a-InGaZnO₄ model prepared by cooling at 3 K/ps, O atom (bonded to 2 Ga and 1 Zn; 2.41 Å from the defect) at an O vacancy (charge +2; the missing O was bonded to 2 Ga and 1 Zn; nearest metals Ga at 1.9 Å, Ga at 2.0 Å, Zn at 2.7 Å, Zn at 2.8 Å and Zn at 3.2 Å)
functional: HSE06 on r2SCAN geometries
remark: such values missed their lab check; a learned potential made the glass
C_Q (e²qQ/h) of ¹⁷O: 6.24 MHz